DFT results

Q: What does r2SCAN give for amorphous Hf68Zr17Al10Si5 oxynitride with 50% N (remark: a learned potential made the glass)?
A: The static dielectric constant ε_0 is 23.4.

Task: estimate the r2SCAN+rVV10 result for silicon boron oxynitride glass (B/(Si+B) = 0.06, N/(N+O) = 0.64) (remark: a learned potential made the glass).
Answer: density 2.849 g/cm³, E 187 GPa, average coordination number of the cations 3.98, mean bond distance 1.695 angstrom and formation energy E_f -1.64 eV atom⁻¹

Q: What does r2SCAN with HSE06's shift give for Si0.73Ba0.27O1.73 glass (remark: a learned potential made the glass)?
A: The calculated E_g (Tauc) is 6.29 eV and the refractive index n at λ = 633 nm is 1.588.

Q: What does r2SCAN give for glassy W0.58Co0.42 (remark: a learned potential made the glass)?
A: The density is 15.77 g/cm³, the average CN is 12.6, the mean bond distance is 2.716 angstrom and the formation energy E_f is 0.317 eV atom⁻¹.

Q: What does r2SCAN give for amorphous Hf58Zr42 oxide (remark: a learned potential made the glass)?
A: The static dielectric constant ε_0 is 21.7.

Q: What does r2SCAN give for amorphous Si61Al39 oxynitride with 60% N (remark: a learned potential made the glass)?
A: The static dielectric constant ε_0 is 8.59.

Task: estimate the r2SCAN result for silicon aluminum oxynitride glass (Al/(Si+Al) = 0.2, N/(N+O) = 0.6) (remark: a learned potential made the glass).
Answer: static dielectric constant ε_0 7.48

Q: What does r2SCAN give for amorphous Ni69Zr31 (remark: a learned potential made the glass)?
A: The density is 8.180 g/cm³, the mean bond distance is 2.685 angstrom and the formation energy E_f is -0.321 eV atom⁻¹.

Task: estimate the a learned potential result for amorphous Al50Si35La15 oxynitride with 21% N.
Answer: density 3.503 g/cm³, total atom concentration 78.34 atoms/nm³ and average coordination number of the cations 4.631

Task: estimate the r2SCAN with HSE06's shift result for SiC glass (atomic ratio Si:C = 50:50, density 2.694 g/cm³) (remark: a learned potential made the glass; this method failed a lab check: refractive index).
Answer: refractive index n at λ = 633 nm 2.827

Task: estimate the r2SCAN result for amorphous Sb35Se60Te5 (remark: a learned potential made the glass).
Answer: static dielectric constant ε_0 30.3

Task: estimate the r2SCAN with HSE06's shift result for amorphous Ge5Te64Se31 (remark: a learned potential made the glass).
Answer: refractive index n at λ = 1550 nm 4.265